Calculated properties

According to r2SCAN, a MgAl₆GeP₈(010) slab (space group Pmn2₁) has an ionization energy of 5.66 eV.

At the HSE06 level, NaBiSe2 (space group R-3m) shows a calculated least direct gap of 1.81 eV.

According to PBEsol, SrAgSi (space group P6̄m2) has a magnetic moment of 0.00 μB per atom.

At the HSE06 level, CF-type CaAl₂O₄ shows a calculated band gap of 6.75 eV.

At the r2SCAN level, MgCrO₄ (space group P6₃mc) shows a shear modulus of 52 GPa and a Young's modulus of 130 GPa.

According to r2SCAN, CoPt2 (space group P63mc) has a density of 17.52 g/cm³, an energy above competing phases of 49 meV/atom, a cohesive energy of 5.47 eV/atom and a states at Fermi level of 0.82 per eV per atom.

At the r2SCAN level, GaB₂₆As₂₇ (space group C2) shows a volume of 14.0 Å³ per atom.

According to r2SCAN+rVV10, AgAl(NH₃)F₄ (space group P2₁) has a magnetic moment of 0.00 μB per atom.

According to r2SCAN+U, InWO₄ (space group Cmmm) (remark: the magnetic order is undecided) has a magnetic moment of 0.17 μB per atom.

At the r2SCAN level, Zr₃Mo₂Si₃C (space group P6₃/mcm) shows a bulk modulus of 193 GPa.

According to r2SCAN+rVV10, CuGaTe₂ (space group Pna2₁) has a formation energy of -0.31 eV per atom. When CuGaTe2 (I-42d) is measured, the formation enthalpy is -168.2 kJ/mol.

At the r2SCAN level, Zn₂TaV₃O₁₂ (space group P1) shows a magnetic moment of 0.00 μB per atom.

At the G₀W₀@r2SCAN level, GaN (space group P4/nmm) shows a calculated band gap by G0W0 of 2.24 eV. As measured, GaN (P63mc) has a band gap of 3.3 eV (0 K, direct).

At the r2SCAN+rVV10 level, Cs₂Cu₂SnSe₂S₂ (space group Ima2) shows a volume of 26.8 Å³ per atom.

At the self-consistent phonons (a learned potential corrected by r2SCAN, on DFT's structure as the potential relaxed it when warm) level, Pt₂In₃ (space group P3m1) (temperature: 300) shows a lowest static frequency in the superlattice at 300 K by SCPH in a potential corrected to r2SCAN of 28 cm⁻¹, a static frequency of the softest mode that doubles the cell at 300 K by SCPH in a potential corrected to r2SCAN of 37 cm⁻¹, a static frequency of the lowest optical mode at Γ at 300 K by SCPH in a potential corrected to r2SCAN of 28 cm⁻¹, an anharmonicity σ, with zero-point motion, at 300 K by SCPH in a potential corrected to r2SCAN of 0.29, a volume at 300 K by SCPH in a potential corrected to r2SCAN of 20.44 Å³ per atom and a vibrational free energy at 300 K by SCPH in a potential corrected to r2SCAN of -58.2 meV per atom.

According to r2SCAN, NaV₃N₄ (space group P3̄m1) has a calculated band gap of 0.00 eV.

According to r2SCAN, KNbS₂ (space group P6₃/mmc) has a formation energy of -1.40 eV per atom.

According to r2SCAN+rVV10, the (100) surface of Li4Zn2GaVS8 (space group C2) (remark: about 0.5 eV less on a face of like energy) has a semilocal ionisation energy of 6.83 eV and a semilocal electron affinity of 5.51 eV.

At the r2SCAN level, SrCaO2 (space group P4/mmm) shows a density of 4.26 g/cm³, an energy above competing phases of 55 meV/atom and a cohesive energy of 5.43 eV/atom.

At the r2SCAN level, TaGeSi (space group P6₁22) shows a volume of 15.2 Å³ per atom.

According to r2SCAN, Ni₃CoTe₈ (space group R3̄) has a volume of 22.3 Å³ per atom.

According to perturbation theory for the dielectric response (r2SCAN), Tl2TiO5 (space group Pnma) has an electronic permittivity behind the polarons of 6.44.

At the r2SCAN level, TiSi₂P₂SeS (space group Pnma) shows a shear modulus of 19 GPa and a Young's modulus of 47 GPa.

According to r2SCAN, ZnAl3GeN5 (space group P1) has a formation energy of -1.07 eV per atom.

According to r2SCAN+rVV10, Ca₄Bi₂O (space group I4/mmm) has a volume of 26.1 Å³ per atom.

According to r2SCAN, Ca₆MgGa₅ (space group Cmmm) has a bulk modulus of 39 GPa.

At the r2SCAN+rVV10 level, YBi₃(AsO₄)₄ (space group P4̄) shows a bulk modulus of 152 GPa.

At the r2SCAN+rVV10 level, Pb₁₁GdSbTe₁₇ (space group P1) (remark: the magnetic order is undecided) shows a largest atomic moment of 7.05 μB, a magnetisation of 0.08 T and a lead of parallel spins over the best other order of -1 meV per magnetic atom.

At the r2SCAN+rVV10 level, Rh₈CdZn₇Sb₈ (space group Immm) shows a shear modulus of 39 GPa and a Young's modulus of 103 GPa.

At the r2SCAN level, Ca₃Cd₂As₂Se₂ (space group Pnnm) shows a bulk modulus of 41 GPa.

At the r2SCANh level, Ti₈TaSi₁₅O₄₇N (space group P1) shows a calculated band gap of 4.21 eV.

At the r2SCAN level, the (102) surface of MgIn2GeN4 (space group I-42m) shows a surface energy of 1.73 J/m².